Simulation summary

Q: What does DFT-PBEsol give for perovskite LaYO3 (stress-free, space group Pnma, pseudocubic axes a ≤ b ≤ c) (remark: the same calculation in PBEsol on the r2SCAN+rVV10 structure missed its lab check)?
A: The optical permittivity along a is 4.74, the optical permittivity along b is 4.74 and the optical permittivity along c is 4.48.

Q: What does DFT-r2SCAN give for polar o-ZrO2 co-doped on the cation sublattice with Gd (12.5%) and Ta (12.5%) (stress-free, one quasi-random Zr24Gd4Ta4O64 cell, uniform polarization reversal through the tetragonal structure) (remark: not checked against measurements)?
A: The switching barrier is 22.7 meV per formula unit, the energy of the reversed state relative to the start, with the dopants left in place is -3.0 meV per formula unit and the spontaneous polarization (half the charge switched along c) is 48.9 μC/cm².

Q: What does r²SCAN on r²SCAN+rVV10 geometries give for an O atom (in C10H18HfNO; bonded to C and Hf; accepting an H bond from O) of the adsorbed product of the step O-Hf(C5H5)(NMe2)2* + iPrOH → O-Hf(C5H5)(NMe2)(OiPr)* + HNMe2 (earlier: HfCp(NMe2)3 binds at O-H and loses NMe2 as HNMe2) on OH-terminated α-cristobalite SiO2(101) bearing 4.9 single Si–OH groups per square nanometer (coverage 0.61 per nm²) (remark: the product may have lower forms)?
A: The Bader charge of O (ground state) is -1.21 e, the Bader charge of O (with the core hole, counting its charge) is -0.71 e and the adsorbate's gain of Bader electrons with the core hole (which overstates the charge transfer) is 0.13.

Q: What does DFT-PBEsol give for randomly placed Al atoms on Ti sites in Ti3Al (P63/mmc) (6.2 per 100 lattice sites, or 8% of the Ti sites)?
A: The typical distance from Al to the nearest Al is 2.82 Å, the typical distance from Al to the nearest Ti is 2.79 Å and the typical distance from Ti to the nearest Ti is 2.79 Å.

Task: estimate the DFT-r2SCAN result for a Zn atom (neighbours O at 1.96, 1.97, 1.98 and 2.11 Å; H at 1.74 Å; nearest metal Zn at 2.90 Å; 1.74 Å from the defect) at interstitial H (charge 0; as H on metal; nearest metals Zn at 1.7 Å, In at 2.5 Å, Zn at 3.1 Å, In at 3.1 Å and In at 3.3 Å) in In-Ga-Zn oxide (amorphous, 5:1:6 metal atomic ratio) (remark: a learned potential made the glass; the structure isn't a minimum in HSE06; the isotropic part lacks core polarization; this form is never the stable one in HSE06).
Answer: isotropic ⁶⁷Zn hyperfine coupling -82.0 MHz, principal ⁶⁷Zn hyperfine value (smallest in size) -71.0 MHz, principal ⁶⁷Zn hyperfine value (middle in size) -75.0 MHz and principal ⁶⁷Zn hyperfine value (largest in size) -99.0 MHz

Task: estimate the ωB97M-V//r²SCAN+rVV10 result for the reaction Hf(hfac)2* + F* + Hhfac(g) → Hf(hfac)3* + HF(g) at a top Hf atom (originally bonded to 6 F) on HfF4(100) (1.52 nm² cell) (remark: not checked against measurements; a state may be metastable; crowded by its periodic images).
Answer: reaction energy of the ligand's uptake 0.33 eV

Q: What does r²SCAN ΔSCF give for a Ga atom (with a share of the trapped electrons; neighbours O at 1.86, 1.91 and 1.91 Å; nearest metal Zn at 2.49 Å; 1.87 Å from the defect) at an O vacancy (charge 0; the missing O was bonded to 1 Ga and 2 Zn; nearest metals Zn at 1.7 Å, Ga at 1.9 Å, Zn at 2.5 Å, Zn at 3.3 Å and Ga at 3.8 Å) in low-density a-InGaZnO4 (ρ = 5.53 g/cm³) (remark: not checked against measurements; a learned potential made the glass; it may ionize in a larger cell)?
A: The core-level Ga 2p binding-energy shift (relative to its element's mean in the defect-free film) is -1.22 eV.

Task: estimate the DFT-r2SCAN result for cubic Ti3AuH3 (Pm-3n, #223) (r2SCAN structure).
Answer: mean Fermi velocity 3.80 ×10⁵ m/s